orthorhombic Nb2WMoSe8 (space group Pmm2)
functional: SCAN
remark: doubtful: it includes the strain energy of another functional's geometry
energy of formation: -0.74 eV per atom

orthorhombic stannous selenide (space group Pnma)
functional: r2SCAN+rVV10
hole mass (harmonic mean over directions): 0.316 m_e
expt.: hole mass = 0.15 m_e (orthorhombic, density-of-states)

monoclinic Bi2YInO6 (space group Pc), +1.2% biaxial strain in the (001) plane
functional: PET-OMat-S (machine-learned potential)
volume: 15.3 Å³ per atom

orthorhombic Mo3NbW2Ag2 (space group Pmm2), at 3 GPa
functional: HSE12
remark: doubtful: it relaxed to a cell whose proportions differ from the given one's by over 8%
density of states within about 0.2 eV of the Fermi level: 0.578 states/eV per atom

NbV4Rh5 (space group P4/mmm)
functional: PET-OMat-S (machine-learned potential)
energy of formation: -0.37 eV per atom

La2Mo2Al2C (space group C2/m)
functional: r²SCAN
density: 6.116 g/cm³
mean distance to the nearest neighbour: 2.434 Å
lattice constant a: 11.61 Å
lattice constant b: 3.808 Å
lattice constant c: 7.949 Å
β of the conventional cell: 124.1 °

tetragonal AsH4Br (space group P4/nmm), on the lattice of PH4Br
functional: HSE06+D3
theoretical band gap: 5.12 eV

monoclinic ZrPt3SSe7 (space group Cm)
functional: r2SCAN+rVV10
volume: 22.4 Å³ per atom

tetragonal CsKNa2Mg4P4 (space group I4mm)
functional: r²SCAN
lattice constant a: 6.166 Å
lattice constant c: 16.17 Å
density: 2.373 g/cm³
mean distance to the nearest neighbour: 2.837 Å

C6F8O4 (space group P-1), at 1.5 GPa
functional: rVV10
volume: 10.8 Å³ per atom

orthorhombic Sc2InGaN4 (space group Ima2), at 5 GPa
functional: HSE
longest distance from Ga to its first shell of neighbours: 2.002 Å
change in volume: -3.008 %

BaTi2O5 (space group Pnma), +1.6% uniaxial strain along [010], other dimensions held
functional: GGA-PBEsol
energy relative to the unstrained cell: 2.299 meV/atom
uniaxial stress, positive in tension: 3.730 GPa

Sr2ZrNi3Sb4 (space group P-4m2)
functional: AM05
density of states within about 0.2 eV of the Fermi level: 0.481 states/eV per atom

tetragonal MnFe4Co2Ni (space group I4/mmm)
functional: r²SCAN
energy of formation: -0.07 eV per atom

orthorhombic Mn4NbPtC2 (space group Immm)
functional: MACE-MPA-0 (machine-learned potential)
lowest optical phonon at the zone centre (negative if imaginary): 39.88 cm⁻¹

orthorhombic WMo3S6Se2 (space group Imm2), at 2 GPa
functional: GFN1-xTB (tight binding)
remark: doubtful: it relaxed to a cell whose proportions differ from the given one's by over 8%
theoretical smallest direct gap: 0.968 eV